Calculations on AlH(CH3)2* on Al/Rh-terminated RhAl(110) precovered with 15.8 Al*/nm² (1.01 nm² surface supercell) with optB88-vdW//rev-vdW-DF2 (remark: the same calculation in rev-vdW-DF2 missed its lab check on clean surfaces; a bond is so stretched that an adsorbate may be little more than its pieces; the clean surface was searched harder than the layer) yield a weakening of adsorption relative to the clean surface (positive if weaker) of 0.81 eV. With r2SCAN on r2SCAN+rVV10 geometries, we obtain for an N atom (bonded to 2 C and Ti, and to Zr of the surface; N-C 1.47 Å, N-Ti 2.00 Å, N-surface Zr 2.44 Å) of intact adsorbed Ti(NMe2)4 on hydroxylated m-ZrO2(-111) slab with 4.5 bridge-bonded OH per nm² of surface (surface concentration Γ = 0.75 nm⁻²) (remark: a bond of the surface opens) an initial-state Bader charge of N (no core hole) of -1.26 e, a Bader atomic charge q(N) in the core-hole final state, hole charge counted of -1.20 e and an increase in the adsorbate's Bader electron population with the core hole (an overestimate of the charge transfer) of 0.19. Calculations on O interstitial near the GeO2–Ge(001) interface (on the a-GeO2 side, 0.6 Å from interface 1, bonds to Ge: 2 at charge 0, 2 at charge -2) with HISS (remark: one site in one model; one charge is only metastable; the defect moves or rebonds away from this site; the same calculation in HSE06 missed its lab check) yield an E(0/-2) − EV, with EV of Ge of 1.39 eV. With HSE06 + one-dimensional multiphonon theory, we obtain for the vacancy–C complex (VAs–CAs) in ZB GaAs (M_tot = 1 μ_B at q = +1, M_tot = 0 μ_B at q = 0) (remark: one charge is never the lowest (negative U); one vibration describes it poorly; such values missed their lab check badly, and real capture can be far faster) a direct MPE hole capture cross section at 300 K (initial charge 0) of 3.2e-18 cm², a direct MPE hole capture cross section at 150 K (initial charge 0) of 4.8e-21 cm², a direct MPE hole capture cross section at 450 K (initial charge 0) of 2.5e-17 cm², a nonradiative hole capture coefficient at 300 K, direct multiphonon emission, for a centre initially in charge state 0 of 5e-11 cm³/s and a local Arrhenius activation energy of the cross-section for capturing a hole at charge 0, near 300 K of 0.16 eV. With r²SCAN, we obtain for an O atom (bonded to 3 In and 1 Ga; 3.15 Å from the defect) at an O vacancy with one H 2.8 Å away (charge -1; as H on metal; the missing O was bonded to 2 In and 2 Ga; the metals nearest to the vacant site are In at 1.8 Å, Ga at 1.9 Å, In at 2.2 Å, Ga at 2.5 Å and Ga at 3.6 Å) in amorphous In-Ga-O with In:Ga = 2:1 (remark: such values missed their lab check; a learned potential made the glass; metals trap two of the electrons, and in HSE06 such forms are almost never as stable as charge +1; includes a lasting rearrangement of the glass) a C_Q(¹⁷O) of 1.95 MHz and an electric-field-gradient (EFG) asymmetry η of 0.47. With HSE06 ΔSCF on r2SCAN+rVV10 geometries, we obtain for a surface O atom (bonded to 3 Al, and to Zn of the adsorbate; 2.7 Å below the adsorbate-free surface's top heavy atom; one of 2 alike) beside the adsorbed product of the step O-H* + ZnEt2 → O-ZnEt* + C2H6 on chlorinated α-Al2O3(0001), with 5.1 terminal Cl and 5.1 bridging OH per nm² (surface concentration Γ = 0.73 nm⁻²) (remark: its lab check passed, but had no case like this; the product may have lower forms) an O 1s core-level binding energy (CLBE, from the surface's pre-adsorption vacuum level, aligned to one measured peak) of 538.06 eV and an EB(O 1s) − EB(substrate O 1s) of -0.01 eV. With PBEsol, we obtain for the band of the symmetric Ge-H stretch of GeH3 bonded to Ge (one mode per cell) at the reacting site after the step GeH4(g) → GeH3* + H* (at the two atoms of one dimer (bare Ge and bare Ge)) on clean (2 × 1) Ge(001) surface (2.6 nm² supercell) (remark: the product may have lower forms) a mean length of the bonds involved in the stretch of 1.537 Å. Calculations on an O atom (bonded to 4 Zn; 3.98 Å from the defect) at interstitial H (charge -1; as H on metal; nearest metals Zn at 1.6 Å, In at 2.2 Å, Zn at 2.4 Å, Zn at 3.1 Å and In at 3.3 Å) in amorphous In-Zn-O with In:Zn = 1:2 with r²SCAN (remark: not checked against measurements; a learned potential made the glass; usually not the lowest form at this charge; without the cell's charged background, about 0.2 eV higher per unit of positive charge; with the core hole its sign may differ) yield an initial-state chemical shift of the O 1s binding energy from its mean in the defect-free film of -0.06 eV and an initial-state O 1s core-level shift (CLS) from the same atom's binding energy in the pristine structure of -0.11 eV. With r²SCAN, we obtain for an O atom (bonded to 2 In and 1 Zn; to 3 In and 1 Zn without the defect; 2.53 Å from the defect) at an O vacancy holding one H (charge -1; as H on metal; the missing O was bonded to 3 In and 1 Zn; nearest metals Zn at 1.7 Å, In at 1.9 Å, In at 2.7 Å, Zn at 3.1 Å and In at 3.2 Å) in amorphous In-Ga-Zn-O (In:Ga:Zn = 5:1:6) (remark: not checked against measurements; a learned potential made the glass; metals trap two of the electrons, and in HSE06 such forms are almost never as stable as charge +1; without the cell's charged background, about 0.2 eV higher per unit of positive charge; with the core hole its sign may differ) an initial-state chemical shift of the O 1s binding energy from its mean in the defect-free film of 0.19 eV and an initial-state O 1s core-level shift (CLS) from the same atom's binding energy in the pristine structure of 0.16 eV. With r2SCAN with half a core hole, we obtain for an O atom (neighbours Ga at 1.82 Å (which has 5 O), Zn at 1.92 Å (4 O), Zn at 2.03 Å (5 O)) in amorphous In-Ga-Zn-O (In:Ga:Zn = 1:4:1) (defect-free, melt-quenched sample 5, broadened by 1 eV, energy scale aligned to the experimental peak of ZnO) (remark: such values missed their lab check; a learned potential made the glass) an oxygen K-edge photoabsorption onset (defined by σ reaching 0.25 Mb) of 532.19 eV, a centre of gravity of the oxygen K-edge X-ray absorption spectrum over 528–548 eV of 538.93 eV, an O K-edge XANES peak energy (peak 1 of 2) of 536.1 eV and an energy position of oxygen K-edge XANES peak 2 of 2 of 539.3 eV. Calculations on a freestanding 1.17-nm-thick (110)-oriented thin film of Nb [Im-3m, No. 229] (5 atomic planes, ordered array of 6.4 N adatoms per nm² on the upper surface) with RPBE on rescaled r2SCAN geometries (remark: not checked against measurements) yield an energy of adsorption per nitrogen atom from 1/2 N2, negative when bound, neglecting zero-point vibrations of -1.46 eV. Calculations on Si3Ge (P-4m2) with In on 0.521% of the Si sites (1.9×10²⁰ cm⁻³) (ordered alloy, periodic array of neutral dopants, site beside 2 Si and 2 Ge, at the undoped r2SCAN lattice, site symmetry mm2, no spin-orbit coupling) with r²SCAN (remark: not checked against measurements; another form is close in energy, and other methods may prefer it) yield an impurity potential seen by holes 0.08 eV from EV at a crystal momentum transfer of 0.40 Å⁻¹ (rms matrix element × V_cell) of 340 eV Å³. Calculations on Si3H8(ads) → SiH3SiH2(ads) + SiH3(ads) on Mo3Si(110) (Si termination, F precoverage 14.8 nm⁻²) (1.35 nm² surface supercell) with optB88-vdW//rev-vdW-DF2 (remark: the same calculation in rev-vdW-DF2 missed its lab check on clean surfaces' barriers; the surface itself rearranges; the layer rearranges into a lower form than its reference; it may split as it lands; the layer has a lower arrangement that the search missed; counts from the reactant's rearranged layer; the top may be too high, as its layer is in a higher form than the reactant's; may include a further rebuilding of the surface; the barrier may be too low, as DFT didn't follow the whole path; an earlier saddle may be higher) yield an intrinsic activation energy of the surface step, from the adsorbed reactant of 3.21 eV. With rev-vdW-DF2//r2SCAN+rVV10, we obtain for the ligand transfer F* + Htfac → tfac* + HF (tfac = trifluoroacetylacetonate), which hands tfac to a top Hf atom (originally bonded to 5 F and 3 O) on fluorinated (-111)-oriented slab of monoclinic HfO2 with 18.3 × 10¹⁴ fluorine atoms per cm² (surface unit cell of 1.31 nm²) (remark: r2SCAN+rVV10 missed its lab check on barriers; the barrier may be largely the molecule's release from another site; the starting site has a lower form; the surface is metastable, as it has a lower form) an E(TS) − E(adsorbed state) of 1.61 eV, an energy of the TS referenced to the separated reactants of 0.84 eV and an activation energy of the reverse reaction, measured from the adsorbed products of 0.06 eV. With PBEsol on r2SCAN+rVV10 geometries, we obtain for a freestanding (101)-oriented tetragonal ZrO2 (P42/nmc) thin film with a thickness of 6 cation layers ((hkl) referred to 3.6 × 3.6 × 5.2 Å, 2 H2O taken up on each face, 2 Al-for-Zr substitution and 1 O vacancy per 45 Å² cell, dopants in the middle layers) (remark: not checked against measurements; the doped film is only metastable) a solution energy relative to corundum and monoclinic ZrO2 of 1.079 eV per Al. Calculations on ZrCl4 on AlN(10-10) with OH on all top Al sites and H on all top N sites, one per site (1.08 intact molecules per nm²) with HSE06-D3//r2SCAN+rVV10 (remark: not checked against measurements; the surface is metastable, as it has a lower form) yield an energy of adsorption, negative when adsorption is favorable of -2.54 eV. With r2SCAN+rVV10, we obtain for SiMe3(NHSiMe3) adsorbed on GaN(0001), with NH2 on three in four of the top Ga atoms and NH3 on the rest (0.95 intact molecules per nm²) (remark: the slab has an unscreened polarization field) a Bader charge on the adsorbate (net, positive for electron loss) of -0.03 e and a vacuum level shift upon adsorption of 0.20 eV. Calculations on Cu on the Y site (CuY) in cubic Y2O3 (charge -1, spin 1/2, on the Y site with 6 O at a mean 2.28 Å, about C1 symmetry, nucleus: O with 1 Cu at 2.13 Å and 3 Y at 2.24 to 2.34 Å, 2.13 Å from the atom with the most spin) with r2SCAN on HSE06 geometries (remark: in a test radical the isotropic part was over 25% off the all-electron value) yield a ¹⁷O A_iso of -40.4 MHz and a ¹⁷O dipolar hyperfine coupling T (A∥ = a_iso + 2T) of -17.0 MHz. With r2SCAN+rVV10, we obtain for an anatase cell of 16 TiO2 units with boron replacing 1 of the titanium atoms and 1 H in the interstices (fully optimized lattice, most stable atomic arrangement found) (remark: this method missed its lab check; the rutile cell can't hold a distortion that may lower it; these methods wrongly put other TiO2 phases below rutile) a ΔE_tot w.r.t. the rutile-type phase of 19.3 meV per formula unit. Calculations on polar orthorhombic ZrO2 (space group Pca2_1) with 6.25% of the cations replaced by Mg and 12.5% by Ta (cell relaxed to zero stress, single Zr26Ta4Mg2O64 SQS, lowest-energy polarization inversion path found with no imposed uniformity, 32 f.u.) with r2SCAN+rVV10 (remark: not checked against measurements) yield a barrier height for polarization switching of 32.8 meV per formula unit. Calculations on a C atom (bonded to 3 C and Pt) of intact adsorbed Pt(MeCp)Me3 on bare Co(0001) surface (surface concentration Γ = 1.19 nm⁻²) with r2SCAN ΔSCF on r2SCAN+rVV10 geometries (remark: not checked against measurements; at best metastable, as a reacted form is lower) yield a core-level C 1s binding-energy shift (relative to C bonded to 3 C and Pt in gaseous Pt(MeCp)Me3, after adding the adsorbate-free surface's work function) of -0.36 eV, an initial-state part of the C 1s shift (relative to C bonded to 3 C and Pt in gaseous Pt(MeCp)Me3, after adding the adsorbate-free surface's work function) of 1.65 eV and a final-state (screening) part of the C 1s shift (relative to C bonded to 3 C and Pt in gaseous Pt(MeCp)Me3, after adding the adsorbate-free surface's work function) of -2.01 eV. With r²SCAN, we obtain for an In atom (bonded to 6 O; 3.31 Å from the defect) at an O vacancy holding two H (charge +2; as one H on metal and a hydroxyl; the missing O was bonded to 2 In and 2 Zn; nearest metals Zn at 1.9 Å, Zn at 1.9 Å, In at 2.6 Å, In at 2.9 Å and Zn at 3.3 Å) in amorphous In-Zn-O with In:Zn = 1:5 (remark: such values missed their lab check, which had only other elements; a learned potential made the glass) a C_Q (e²qQ/h) of ¹¹⁵In of -274 MHz and an electric-field-gradient (EFG) asymmetry η of 0.25. With LAK on r2SCAN geometries, we obtain for Zn-doped SiGe (F-43m, 6.25% of Si sites substituted, 1.5×10²¹ cm⁻³) (chemically ordered alloy, periodic neutral impurities, r2SCAN lattice of the undoped host, spin-orbit coupling neglected) (remark: not checked against measurements) a free holes per dopant of 2. With rev-vdW-DF2, we obtain for the reaction NiCp(NO)* → Ni(NO)* + (Cp)* on Si-terminated NiSi2(111) precovered with 15.6 Ni per nm² (1.15 nm² surface supercell) (remark: this method missed its lab check on clean surfaces' barriers; the surface itself rearranges) an intrinsic activation energy of the surface step, from the adsorbed reactant of 0.55 eV and an apparent activation energy relative to the gas-phase reactant of -2.04 eV.